tetragonal ThCoGe in P4/nmm, No. 129 / r2SCAN meta-GGA / max. atomic moment: 1.17 μ_B / spontaneous magnetization: 0.24 T / spin polarization ratio at the Fermi energy (absolute value): 41 % / ferromagnetic stabilization energy relative to the lowest competing magnetic order: 47 meV per magnetic atom
rhombohedral Ra3Cd2O3S2 in R3m, No. 160 / r2SCAN meta-GGA / proportion of oxygen p states at the valence band edge: 81 %
triclinic PrB2O4Br in P-1, No. 2 / DFT (PBE) / formation energy: -2.58 eV/atom
hexagonal KVH3 in P6_3/mmc, No. 194 / r2SCAN meta-GGA / formation energy: -0.34 eV/atom
BaMn3CuAs3 in Cmmm, transition: Néel / r2SCAN fit to orders, mean field / Néel temperature in the mean-field approximation from a fit to the energies of magnetic configurations: 1194 K
orthorhombic LiBaBiS3 in Cmcm, No. 63 / DFT (PBE) / D_calc: 4.97 g cm⁻³ / ΔE vs. competing phases: -7 meV/atom / cohesive energy (E_coh): 3.77 eV/atom
Gd2NCl3 in Ibam / DFT (PBE) / max. atomic moment: 6.77 μ_B / spontaneous magnetization: 0.00 T / ferromagnetic stabilization energy relative to the lowest competing magnetic order: -4 meV per magnetic atom
In2Te3 in P21 / r2SCAN+rVV10 / net magnetization: 0.00 μB per atom